DFT results

formula, symmetry, functional, result
AuCu3Pd, "Cm, no. 8", r²SCAN, average nearest-neighbor distance around Cu (CN = 12) 2.670 Å; average nearest-neighbor distance around Au (CN = 12) 2.686 Å
PdCu2Au2, C2/m, r²SCAN, average nearest-neighbor distance around Cu (CN = 12) 2.747 Å; average nearest-neighbor distance around Au (CN = 12) 2.762 Å
Al4AgCu5Co4, "P-1, no. 2", r²SCAN, average nearest-neighbor distance around Cu (CN = 12) 2.606 Å
Ni3RuCu3Mo, "Pmm2, no. 25", r²SCAN, average nearest-neighbor distance around Cu (CN = 12) 2.575 Å
CuPd3Fe, "C2/m, no. 12", PBEsol, average nearest-neighbor distance around Cu (CN = 12) 2.647 Å
Hf3Co2CuAu2, Ama2, r²SCAN, average nearest-neighbor distance around Cu (CN = 12) 2.890 Å
AgCuCo8Ru6, "P1, no. 1", PBEsol, average nearest-neighbor distance around Cu (CN = 12) 2.617 Å
Cu6Ni5, "C2/m, no. 12", PBEsol, average nearest-neighbor distance around Cu (CN = 12) 2.487 Å
Ru5Cu3V, "Imm2, no. 44", r²SCAN, average nearest-neighbor distance around Cu (CN = 12) 2.635 Å
CuCo3Pt2Ti2, "Pm, no. 6", r²SCAN, average nearest-neighbor distance around Cu (CN = 12) 2.632 Å; average nearest-neighbor distance around Co (CN = 12) 2.641 Å
Cu2PtTi, "P2_1/m, no. 11", r²SCAN, average nearest-neighbor distance around Cu (CN = 12) 2.676 Å
NiCu3V4, "Fmm2, no. 42", r²SCAN, average nearest-neighbor distance around Cu (CN = 12) 2.579 Å
Cu7AuIn, Imm2, PBEsol, average nearest-neighbor distance around Cu (CN = 12) 2.635 Å
Pd4Cu2TiY, "Pmm2, no. 25", r²SCAN, average nearest-neighbor distance around Cu (CN = 12) 2.801 Å
AuPt7Cu, "Imm2, no. 44", r²SCAN, average nearest-neighbor distance around Cu (CN = 12) 2.744 Å